Calculated properties

Y2Ni3CuP4 (yttrium nickel copper phosphide) [P-4m2]
functional: r2SCAN
DOS at EF: 0.30 per eV per atom

Cs2RuBr6 (cesium ruthenium bromide) [Fm-3m]
functional: r2SCAN + SOC
m_orb(Ru) for M ∥ [1 0.14 −1]: 0.155 μ_B
m_orb(Br) for M ∥ [1 0.14 −1]: 0.008 μ_B
m_orb(Ru) for M ∥ [−0.07 1 0.07]: 0.179 μ_B
m_orb(Br) for M ∥ [−0.07 1 0.07]: 0.007 μ_B

CuZnMo2O8 (copper zinc molybdenum oxide) [P1]
functional: r2SCAN shifted to the HSE06 gap
E_onset (direct absorption, α = 1/μm): 3.69 eV
calculated E_onset − Eg: 0.04 eV
E_onset (direct absorption, α = 10/μm): 5.58 eV
α at 589 nm (direct transitions only): 0.00 per μm
limiting efficiency of a 0.5-micrometre-thick solar cell based on the direct absorption spectrum: 0.5 %

RbK3(TeO3)2 [P-3]
functional: r2SCAN shifted to the HSE06 gap
E_onset (direct absorption, α = 1/μm): 4.93 eV
calculated E_onset − Eg: 0.20 eV
E_onset (direct absorption, α = 10/μm): 5.11 eV
α at 589 nm (direct transitions only): 0.00 per μm
limiting efficiency of a 0.5-micrometre-thick solar cell based on the direct absorption spectrum: 0.0 %

Ce2Ta2O7Cl2 [C2/m]
functional: r2SCAN+U
cell volume per atom: 14.9 A^3/atom

Li2TaO3 [Immm]
functional: r2SCAN
worst-axis resistivity scaling figure of merit ρ0 × λ: 236 ×10⁻¹⁶ Ω m²

4H-gold [P6_3/mmc]
functional: r2SCAN
avg. Im ε_inter for λ from 800 to 2500 nm: 3.0

PtSc6S4 (platinum scandium sulfide) [Cmcm]
functional: r2SCAN
remark: metallic, and in good metals electrons carry most of the heat
B/G: 1.80
compressional wave velocity: 6.09 km s⁻¹
shear sound velocity: 3.44 km s⁻¹
average sound speed v_avg: 3.82 km s⁻¹
ΘD: 429 K
minimal lattice thermal conductivity (k_min): 1.0 W/(m·K)

Sc2MgAg2 [P4/mbm]
functional: r2SCAN
Mg quadrupolar coupling magnitude: 7.72 MHz
highest NQR transition frequency for Mg: 2.32 MHz
Ag-site Vzz: 7.57 ×10²¹ V/m²
Ag quadrupolar asymmetry parameter ηQ: 0.70

NbPdTe5 [Pnma]
functional: r2SCAN+rVV10
DOS at EF with SOC: 0.27 per eV per atom

Hg4TeSeS2 [I-42m]
functional: HSE06
calculated band gap with SOC: 0.00 eV

U2Co2In intermetallic [P4/mbm]
functional: r2SCAN
cell volume per atom: 18.7 A^3/atom